Simulation summary

r²SCAN+rVV10 run on β-Si3N4(0001) with 6.0 NH2 and 6.0 NH per nm², band of the symmetric N-H stretch of weakly hydrogen-bonded NH2 bonded to Si (one mode per cell) at the reacting site after the step N-H* + SiMe3Cl → N-SiMe3* + HCl, 1.5 nm² cell (remark: not checked against measurements; the product may have lower forms) finished: IR intensity per cell with the field normal to the surface = 1.3 km/mol
r²SCAN+rVV10 run on α-cristobalite SiO2(101) with 4.9 single silanols per nm², band of the Si-O stretch of OH bonded to Si (mixed with the bend of OH bonded to Si; motion of the slab's own bonds; the lower in wavenumber of 2 such; one mode per cell) at the reacting site after the step Hf-O-H* + ZrCl4 → Hf-O-ZrCl3* + HCl (earlier: HfCl4 binds at O-H and loses Cl as HCl, then H2O replaces the grafted group's Cl with OH, releasing HCl (three times)), 1.6 nm² cell (remark: not checked against measurements; the product may have lower forms) finished: IR intensity per cell with the field normal to the surface = 4.9 km/mol
PBEsol run on bare AlN(10-10), band of the antisymmetric Si-C stretch of CH3 bonded to Si (mixed with the rock of CH3 bonded to Si; one mode per cell) at the reacting site after the step SiMe3(NMe2) → SiMe3* + NMe2*, cell area 0.9 nm² (remark: not checked against measurements; the product may have lower forms; rough, from few k-points) finished: integrated IR absorption intensity per cell, summed over both in-plane polarisations = 37 km/mol
r²SCAN+rVV10 run on Si(100)-(2×1) with the dangling bond of each dimer atom saturated by H, band of the antisymmetric deformation of CH3 bonded to Al (4 modes per cell) at the reacting site after the step Si-H* + AlMe3 → Si-AlMe2* + CH4, cell area 1.2 nm² (remark: not checked against measurements; this method's intensities are noisy on Si and Ge, and weak ones by twofold or more; the product may have lower forms) finished: IR intensity per cell with the field normal to the surface = 6.0 km/mol
PBEsol run on hydroxylated m-HfO2(-111) with 2.3 terminal and 2.3 bridging OH groups per nm², band of the antisymmetric Mo-C stretch of C bonded to Mo and O (mixed with the skeletal bend at Mo bonded to five C and O; skeletal bend at C bonded to Mo and O; the lower in wavenumber of 2 such; one mode per cell) at the reacting site after the step Mo(CO)6 → Mo(CO)5* + CO, cell area 1.3 nm² (remark: not checked against measurements; the product may have lower forms; rough, from few k-points) finished: integrated IR absorption intensity per cell, summed over both in-plane polarisations = 21 km/mol
r²SCAN+rVV10 run on hydroxylated α-Al2O3(0001) surface with 15.3 bridging OH groups per nm², band of the skeletal bend at Mo bonded to five F and O (one mode per cell) at the reacting site before the step O-MoF5* + H2O → O-MoF4(OH)* + HF (earlier: MoF6 binds at O-H and loses F as HF), cell area 1.4 nm² (remark: not checked against measurements; less sure, as it couples to atoms that were held) finished: IR intensity per cell with the field normal to the surface = 14 km/mol
rev-vdW-DF2 run on 4H-SiC(0001), with one H on each top Si atom, band of the antisymmetric C-H stretch of CH3 bonded to Si (6 modes per cell) at the reacting site after the step Si-H* + SiMe3(NMe2) → Si-SiMe3* + HNMe2, 1.0 nm² cell (remark: not checked against measurements; the product may have lower forms) finished: IR intensity per cell with the field normal to the surface = 13 km/mol
r²SCAN+rVV10 run on otherwise H-covered Ge(110), band of the symmetric Ge-H stretch of GeH3 bonded to Ge (one mode per cell) at the reacting site before the step GeH3* → GeH* + H2(g) (at two bonded surface atoms (Ge-GeH3 and Ge-H)), 1.4 nm² cell (remark: not checked against measurements; this method's intensities are noisy on Si and Ge, and weak ones by twofold or more) finished: IR intensity per cell with the field normal to the surface = 47 km/mol
PBEsol run on GaN(0001) with 0.75 ML OH and 0.25 ML H2O on the top-layer Ga atoms, band of the O-H stretch of weakly hydrogen-bonded OH bonded to Ga (5 modes per cell), cell area 1.0 nm² (remark: not checked against measurements; the slab has an unscreened polarization field) finished: IR intensity per cell with the field normal to the surface = 26 km/mol